Within r2SCAN, Ti2CrWMn2 [P4mm, tetragonal] (1 + 1 superlattice) is found to have a density of states within about 0.4 eV of the Fermi level of 0.550 states/eV per atom. La2Pd2Cu [Cmmm] was studied in r2SCAN, where its density of states within about 0.4 eV of the Fermi level equals 0.669 states/eV per atom. TiTaV2Ge2 [P4mm, tetragonal] was studied in r2SCAN-L, where its density of states within about 0.4 eV of the Fermi level equals 0.515 states/eV per atom. BaPtSnGe2 [I4mm, tetragonal] was studied in rMGGAC, where its density of states within about 0.4 eV of the Fermi level equals 0.348 states/eV per atom. Hf2Sn2S2Se5Te [P3m1, trigonal] (4 + 4 superlattice) was studied in r2SCAN+D3(BJ), where its density of states within about 0.4 eV of the Fermi level equals 0.133 states/eV per atom. bcc palladium was studied in r2SCAN-L, where its density of states within about 0.4 eV of the Fermi level equals 1.301 states/eV per atom. PdPtNi6 [P-6m2] (1 + 1 superlattice) was studied in PBEsol, where its density of states within about 0.4 eV of the Fermi level equals 1.630 states/eV per atom, its spin polarisation near the Fermi level equals -62.01 % and its largest spin moment on one atom equals 0.699 μB. Within PBEsol, Cs3RbK2BiAs [P3m1, trigonal] (2 + 2 superlattice) is found to have a density of states within about 0.4 eV of the Fermi level of 0.725 states/eV per atom. Ti2AgAu [Pmm2] (1 + 1 superlattice) was studied in LDA (VWN), where its density of states within about 0.4 eV of the Fermi level equals 1.309 states/eV per atom and its spin polarisation near the Fermi level equals 1.99 %. Hf2Zr2MnFe3 [P4/mmm, tetragonal] (4 + 4 superlattice) was studied in PBEsol (remark: doubtful: the average over energy may be far from the value at the Fermi level itself, and can even change the other way), where its density of states within about 0.4 eV of the Fermi level equals 0.730 states/eV per atom. VMn2 [I4/mmm, tetragonal] was studied in PBEsol, where its density of states within about 0.4 eV of the Fermi level equals 1.268 states/eV per atom. Within PBEsol, VWB4 [Pmmm] (1 + 1 superlattice) is found to have a density of states within about 0.4 eV of the Fermi level of 0.461 states/eV per atom, a shear modulus (Hill average) of 201.5 GPa, a Young's modulus (Hill average) of 500.3 GPa, a Poisson's ratio (Hill average) of 0.241, a longitudinal speed of sound in a polycrystal of 7.938 km/s and a transverse speed of sound in a polycrystal of 4.635 km/s. rock-salt indium antimonide was studied in LDA, where its density of states within about 0.4 eV of the Fermi level equals 0.610 states/eV per atom. Ti2TaVN2 [P4mm, tetragonal] was studied in PBEsol, where its density of states within about 0.4 eV of the Fermi level equals 0.542 states/eV per atom. Within r2SCAN, LiSmSe2 [R-3m, rhombohedral] is found to have a density of states within about 0.4 eV of the Fermi level of 0.623 states/eV per atom, a spin polarisation near the Fermi level of 88.13 % and a largest spin moment on one atom of 5.034 μB. Within PBEsol, CoNiSi2 [P21/m, monoclinic] (1 + 1 superlattice) is found to have a density of states within about 0.4 eV of the Fermi level of 0.380 states/eV per atom. Within WC, tungsten diboride [R-3m, rhombohedral] is found to have a density of states within about 0.4 eV of the Fermi level of 0.279 states/eV per atom. LaYCd6 [P4/nmm] (2 + 2 superlattice) was studied in r2SCAN (remark: doubtful: the k-mesh, or the interpolation on it, may be too coarse), where its density of states within about 0.4 eV of the Fermi level equals 0.338 states/eV per atom. CaAuBi [P63mc, hexagonal] was studied in WC, where its density of states within about 0.4 eV of the Fermi level equals 0.243 states/eV per atom. YRuPd [Imma, orthorhombic] was studied in r2SCAN, where its density of states within about 0.4 eV of the Fermi level equals 0.642 states/eV per atom. Ti4Cu3Ni3 [Cmmm, orthorhombic] (1 + 1 superlattice) was studied in HSE06, where its density of states within about 0.4 eV of the Fermi level equals 0.354 states/eV per atom, its spin polarisation near the Fermi level equals 18.99 % and its largest spin moment on one atom equals 0.923 μB. La2Co2Si3Ge3 [Pmm2] (1 + 1 superlattice) was studied in SCAN, where its density of states within about 0.4 eV of the Fermi level equals 0.349 states/eV per atom. Within PBEsol, NdYGa4Sb2 [P4/mmm, tetragonal] (1 + 1 superlattice) (remark: doubtful: the cells may be in different spin or electronic states, so their differences needn't come from the stated change) is found to have a density of states within about 0.4 eV of the Fermi level of 1.338 states/eV per atom and a spin polarisation near the Fermi level of 69.22 %. RhIn2 [P4/mmm, tetragonal] was studied in WC, where its density of states within about 0.4 eV of the Fermi level equals 0.500 states/eV per atom. Within MS-PBEl, ordered Ba0.5Sr0.5Sb2 [P-1, triclinic] (2 + 2 superlattice) is found to have a density of states within about 0.4 eV of the Fermi level of 0.185 states/eV per atom. Pt4CuAl3 [Pmmm, orthorhombic] was studied in mTASK, where its density of states within about 0.4 eV of the Fermi level equals 0.240 states/eV per atom. ordered ZrTe0.5Se0.5 [Pmc21, orthorhombic] (1 + 1 superlattice) was studied in AM05, where its density of states within about 0.4 eV of the Fermi level equals 0.455 states/eV per atom. PdGa [Pm-3m, cubic] was studied in TM, where its density of states within about 0.4 eV of the Fermi level equals 0.363 states/eV per atom. SrNiCuAu [Pm] (1 + 1 superlattice) was studied in PBEsol (remark: doubtful: the average over energy may be far from the value at the Fermi level itself, and can even change the other way), where its density of states within about 0.4 eV of the Fermi level equals 0.546 states/eV per atom. Within PBEsol, VZnAlGa [I-4m2, tetragonal] (3 + 3 superlattice) is found to have a density of states within about 0.4 eV of the Fermi level of 0.575 states/eV per atom. Within TPSS, MoRuSi [P-6m2, hexagonal] is found to have a density of states within about 0.4 eV of the Fermi level of 0.480 states/eV per atom. Within r2SCAN, Ru3AsP [P3m1, trigonal] (1 + 1 superlattice) is found to have a density of states within about 0.4 eV of the Fermi level of 0.595 states/eV per atom.